formula; case; functional; remark; result
bare Mo(110); "surface Mo atom (bonded to 10 Mo, and to C of the adsorbate; 0.1 Å above the adsorbate-free surface's top heavy atom; one of 2 alike) beside reacted tricarbonyl(2,3-dimethylbutadiene)ruthenium (split into C8H10O2Ru (on Mo) and CO (on Mo)), coverage 0.89 per nm²"; r2SCAN+rVV10; other products may be lower; "smallest bond length d(Mo–Mo) 2.63 Å; Mo-Mo bond length (max) 3.15 Å; surface–adsorbate Mo–C bond length 2.12 Å"
Mo_i in amorphous Zr2Al2O7; charge +4, Fermi level at the gap centre, ⟨lowest-energy site⟩ averaged over the simulation cells; DD-PBE0 on r2SCAN geometries; "not checked against measurements; a learned potential made the glass"; solution energy referenced to the isolated Mo atom -5.15 eV
(31-40)-oriented 180° domain wall in BeO with the wurtzite structure; IDB* model, kink interval 3½ cells, step mechanism: kink motion, biaxial strain (in the plane perpendicular to the polarization axis): +4%; r2SCAN+rVV10; "not checked against measurements; small changes of the gap are unreliable"; "calculated bandgap energy (of a single domain, on the supercell's k-mesh) 7.7 eV; calculated bandgap energy (with the walls, on the supercell's k-mesh) 7.6 eV; VBM shift relative to a single domain 0.05 eV; conduction band edge energy referenced to the single-domain conduction band edge -0.03 eV"
[Fe(OH)(H2O)5]⁺ in aqueous solution; octahedron, 2S+1 = 5; B3LYP-D4/C-PCM with no outer waters; -; maximum harmonic frequency ω_max 3835 cm⁻¹